WO3 (Pc): theory against experiment

### Band gap
| source | value | notes |
|---|---|---|
| HSE | 3.56 eV | calculated |
| lab | 3.05 eV | optical gap, ε, single crystal, slightly reduced WO3-x, insulating phase below about 250 K |